Calculated properties

r²SCAN run on Ti-Pd-Au compound TiPd6Au2 (space group Fmmm) finished: unscreened Drude plasma frequency ħω_p = 4.88 eV, smallest eigenvalue of the unscreened plasma frequency tensor = 4.34 eV, −ε_1/ε_2 at 633 nm = 0.15, total solar absorptance of an opaque surface = 35 %, daylight transmittance of a 10 nm film = 15 %, hyperbolic bandwidth = 0.00 eV
r²SCAN run on Ba2AgAu2 (space group C2/m) finished: CIELAB lightness L* = 78, CIE 1976 a* coordinate = -2, CIE b* = 13, chroma (C*_ab) = 13
r²SCAN run on BaIn2Si3O10 (space group P21/m) finished: single-crystal elastic constant C11 = 199 GPa, single-crystal elastic constant C12 = 77.4 GPa, single-crystal elastic constant C13 = 94.4 GPa, single-crystal elastic constant C22 = 178 GPa, single-crystal elastic constant C23 = 76.4 GPa, single-crystal elastic constant C33 = 224 GPa
r2SCAN+rVV10 run on barium calcium sulfide BaCa3S4 (space group P4/mmm) finished: shear modulus G = 35.8 GPa, elastic modulus (E) = 88.7 GPa, lateral contraction ratio ν = 0.24, volumetric mass density = 3.12 g/cm^3, bulk modulus B = 56.3 GPa, elastic anisotropy index Aᵁ = 0.54
HSE06 run on C16H17CuNO4S (space group P-1) finished: maximum absolute local magnetic moment on Cu (atomic-sphere integration) = 0.75 μ_B
r²SCAN run on NaCuHfTe2S (space group Cmcm) finished: cell volume per atom = 24.2 Å^3/atom
r²SCAN run on copper mercury oxide Cu2HgO4 (space group I41/a) finished: VB1–VB2 splitting = 0.14 eV
r2SCAN+U run on sodium actinium cobalt oxide NaAc4Co3O12 (space group Im-3) finished: spontaneous magnetization = 0.19 T, degree of spin polarisation at the Fermi energy = 42 %
r²SCAN run on manganese palladium sulfide Mn2PdS4 (space group C2/m) finished: cell volume per atom = 17.2 Å^3/atom
HSE06 run on MnFeCrO4 (space group P4122) finished: computed minimum vertical gap between the valence and conduction bands = 2.68 eV
r²SCAN run on Mg-In-Ga compound Mg2InGa6 (space group Immm) finished: interband contribution to ε_2 at 3 eV = 17, interband contribution to ε_2 at 5 eV = 3.4
r²SCAN run on Sc-Ni-Pt compound ScNiPt2 (space group P4/mmm) finished: spontaneous magnetization = 0.12 T, degree of spin polarisation at the Fermi energy = -65 %
r²SCAN run on AgIn12Bi3 (space group P4/mmm) finished: unscreened Drude plasma frequency ħω_p = 6.22 eV, smallest eigenvalue of the unscreened plasma frequency tensor = 4.15 eV, energy of the lowest-lying plasmon = 11.27 eV, −ε_1/ε_2 at 633 nm = 1.4, total solar absorptance of an opaque surface = 17 %, daylight transmittance of a 10 nm film = 15 %
r2SCAN+U run on Sr2LaCoMnO7 (space group Cm) finished: NN Mn–O separation = 1.89 Å, NN Co–O separation = 1.92 Å, NN La–O separation = 2.42 Å, NN Sr–O separation = 2.46 Å
r²SCAN run on TiPN3 (space group C2/c) finished: formation enthalpy = -1.02 eV atom⁻¹
r2SCAN+rVV10 shifted to the HSE06 gap run on C9H11NOS (space group P-1) finished: n_∞ = 1.76, ε_∞ = 3.11, index of refraction at 589 nm = 1.81, long-wavelength Δn = 0.421, 589 nm birefringence = 0.498, Abbe number = 20
r²SCAN run on lanthanum tungsten nitride La2WN3 (space group Immm) finished: real permittivity ε′ at 633 nm = 2.3, dielectric loss factor ε″ at 633 nm wavelength = 12
r²SCAN run on Ti4Zn2N (space group Fd-3m) finished: shear modulus G = 71.6 GPa, elastic modulus (E) = 186 GPa, lateral contraction ratio ν = 0.30, volumetric mass density = 5.79 g/cm^3, bulk modulus B = 156 GPa, elastic anisotropy index Aᵁ = 0.14
r2SCAN+rVV10 run on MgHTe (space group C2/m) finished: cell volume per atom = 25.7 Å^3/atom
r²SCAN run on Cu3OF5 (space group P-1) finished: log-log slope of magnetic moment versus volume = 0.15, bulk modulus B = 79.9 GPa
r2SCAN+rVV10 run on barium gold nitride BaAuN (space group C2/m) finished: plasma frequency = 0.82 eV, RMS Fermi velocity = 2.30 ×10⁵ m/s, ρ_0 × λ = 183 ×10⁻¹⁶ Ω m², lowest plasma frequency ω_p = 0.64 eV, highest plasma frequency ω_p in any direction = 1.06 eV, ρ × λ (best axis) = 118 ×10⁻¹⁶ Ω m²
r²SCAN run on CsVP2S7 (space group C2) finished: Néel temperature T_N = 4.3 K, mean-field critical temperature = 12 K, Curie-Weiss temperature θ_CW = -15 K, magnon bandwidth = 3.5 meV, maximum spin wave speed c_max = 2.5 km/s
r²SCAN run on Ag3PbBr2F6 (space group C2/m) finished: electric field gradient V_zz at Pb = 11.6 ×10²¹ V/m², EFG asymmetry parameter η at the Pb site = 0.41, electric field gradient V_zz at Br = 26.2 ×10²¹ V/m², EFG asymmetry parameter η at the Br site = 0.53, unsigned quadrupole coupling constant (QCC) of Br = 196 MHz, highest nuclear quadrupole resonance frequency of bromine = 102 MHz
r2SCAN+rVV10 run on C10H4BrFO3 (space group P212121) finished: electric field gradient V_zz at Br = 80.2 ×10²¹ V/m², EFG asymmetry parameter η at the Br site = 0.13, unsigned quadrupole coupling constant (QCC) of Br = 599 MHz, highest nuclear quadrupole resonance frequency of bromine = 300 MHz, electric field gradient V_zz at F = 27.6 ×10²¹ V/m², EFG asymmetry parameter η at the F site = 0.22